First-principles data

orthorhombic SiAs2 (Pbam), at 300 K; r2SCAN+rVV10; median velocity of phonons carrying heat along the worst-conducting direction 0.88 km s⁻¹; median phonon scattering time for heat-carrying modes in the direction of poorest heat conduction 54 ps
LiInW2O8 (C2/c, no. 15), T = 300 K; r2SCAN; median velocity of phonons carrying heat along the worst-conducting direction 1.7 km s⁻¹; median phonon scattering time for heat-carrying modes in the direction of poorest heat conduction 12 ps